Calculated properties

With PBEsol+DMFT, we obtain for intermetallic FePt5 (space group P4/mmm) a largest lasting magnetic moment of any d shell in the paramagnetic regime of 2.620 μB and a maximum instantaneous local moment of a d shell of 2.843 μB.

With PBEsol+DMFT, we obtain for ZrTiNi2Ge4 (space group P4mm) a largest lasting magnetic moment of any d shell in the paramagnetic regime of 0.146 μB, a maximum instantaneous local moment of a d shell of 1.625 μB and a mass enhancement factor of 1.230.

With PBEsol+DMFT, we obtain for Na2Nb2Se3S (space group P3m1) a largest lasting magnetic moment of any d shell in the paramagnetic regime of 0.010 μB and a maximum instantaneous local moment of a d shell of 1.688 μB.

Calculations on iron zinc germanide (Fe3ZnGe2) (space group P6/mmm) with PBEsol+DMFT yield a largest lasting magnetic moment of any d shell in the paramagnetic regime of 1.264 μB, a maximum instantaneous local moment of a d shell of 2.021 μB and a mass enhancement factor of 3.267.

Calculations on CrNi6Al (space group P4/mmm) with PBEsol+DMFT yield a largest lasting magnetic moment of any d shell in the paramagnetic regime of 1.728 μB, a maximum instantaneous local moment of a d shell of 2.597 μB and a mass enhancement factor of 2.449.

With PBEsol+DMFT, we obtain for lanthanum nickel palladium nitride (La4NiPdN4) (space group Cmmm) (biaxial ε∥ = +3.6%, (001) plane) a largest lasting magnetic moment of any d shell in the paramagnetic regime of 0.000 μB and a maximum instantaneous local moment of a d shell of 0.767 μB.

With PBEsol+DMFT, we obtain for barium iron oxide (BaFe4O7) (space group P6_3/m) (+1.5% strain applied along the [1-100] axis) (remark: not the ground state) a largest lasting magnetic moment of any d shell in the paramagnetic regime of 4.723 μB and a maximum instantaneous local moment of a d shell of 4.748 μB.

With PBEsol+DMFT, we obtain for TaMoCo4Al2 (space group P4/mmm) (-0.75% biaxial strain in the (001) plane) a largest lasting magnetic moment of any d shell in the paramagnetic regime of 0.556 μB, a maximum instantaneous local moment of a d shell of 1.762 μB and a mass enhancement factor of 1.931.